Calculated properties

Calculations on Rb5NpO6 (C2/m) with r2SCAN meta-GGA yield a shear modulus of 17.8 GPa, a Young's modulus of 45.8 GPa, a Poisson ratio of 0.29, a density of 5.14 g/cm³, a hydrostatic bulk modulus of 35.2 GPa and a universal anisotropy index of 1.2.
Calculations on Ca4Ag3Au (P4/mmm) with r2SCAN meta-GGA yield a shear modulus of 16.5 GPa, a Young's modulus of 43.9 GPa, a Poisson ratio of 0.33, a density of 5.74 g/cm³, a hydrostatic bulk modulus of 43.5 GPa and a universal anisotropy index of 0.17.
With r2SCAN meta-GGA, we obtain for monoclinic silver(I) carbonate a shear modulus of 16.7 GPa, a Young's modulus of 46.2 GPa, a Poisson ratio of 0.38, a density of 6.10 g/cm³, a hydrostatic bulk modulus of 46.5 GPa and a universal anisotropy index of 5.8. As measured, it has a density of 6.1 g/cm³.
With r2SCAN meta-GGA, we obtain for Ca2PtScO6 (P21/c) a shear modulus of 77.3 GPa, a Young's modulus of 201 GPa, a Poisson ratio of 0.30, a density of 5.79 g/cm³, a hydrostatic bulk modulus of 168 GPa and a universal anisotropy index of 0.18.